Calculated properties

Sc4InN3(0001) surface (space group No. 194), outermost layer In, subsurface Sc
functional: DFT (r2SCAN)
work function Φ: 4.36 eV

Y2Ni2Au(010) surface (space group No. 65), outermost layer half a layer of Au, subsurface Y
functional: DFT (r2SCAN)
work function Φ: 4.04 eV

Ti3C2O(001) surface (space group No. 12), outermost layer half a layer of CO2, subsurface 3 Ti
functional: DFT (r2SCAN)
work function Φ: 4.84 eV

antiperovskite Fe3PtN(110) surface, outermost layer FePtN, subsurface 2 Fe
functional: DFT (r2SCAN)
work function Φ: 4.51 eV

Bi3PdO7(111) surface (space group No. 20), outermost layer O, subsurface Bi
functional: DFT (r2SCAN)
work function Φ: 4.96 eV

Ca2RhAl3(10-11) surface (space group No. 194), outermost layer half a layer of Al, subsurface Rh
functional: DFT (r2SCAN)
work function Φ: 3.43 eV

NiAuF(021) surface (space group No. 36), outermost layer Au, subsurface Au and Ni
functional: DFT (r2SCAN)
work function Φ: 4.30 eV

Ti2Pd2InBi(001) surface (space group No. 122), outermost layer half a layer of Pd, subsurface Ti2InBi
functional: DFT (r2SCAN)
work function Φ: 3.88 eV